tetragonal Pb3ZrO5 (I4/mcm, no. 140) (at 3 GPa) was studied in DFT (PBEsol), where its lattice constant a equals 6.802 Å, its lattice constant c equals 11.98 Å, its density equals 9.503 g/cm³, its mean distance to the nearest neighbour equals 2.183 Å, its shortest distance from Zr to its first shell of neighbours equals 1.947 Å and its longest distance from Zr to its first shell of neighbours equals 1.947 Å.
Within DFT (PBE), monoclinic Cd4SbB3O10 (Cm, no. 8) is found to have a lattice constant a of 8.034 Å, a lattice constant b of 16.22 Å, a lattice constant c of 3.574 Å, a density of 5.536 g/cm³, a mean distance to the nearest neighbour of 1.653 Å and a β of the conventional cell of 100.3 °.
rhombohedral In2GaAlO6 (R3, no. 146) (+2.25% uniaxial strain along [0001]) was studied in DFT (PBE), where its lattice constant a equals 5.206 Å, its lattice constant c equals 14.55 Å, its density equals 6.161 g/cm³, its mean distance to the nearest neighbour equals 1.989 Å, its shortest distance from In to its first shell of neighbours equals 2.132 Å and its longest distance from In to its first shell of neighbours equals 2.339 Å.
Within DFT (PBE), orthorhombic TiCoPtAl (Pmmm, no. 47) is found to have a lattice constant a of 3.380 Å, a lattice constant b of 4.013 Å, a lattice constant c of 4.148 Å, a density of 9.707 g/cm³ and a mean distance to the nearest neighbour of 2.623 Å.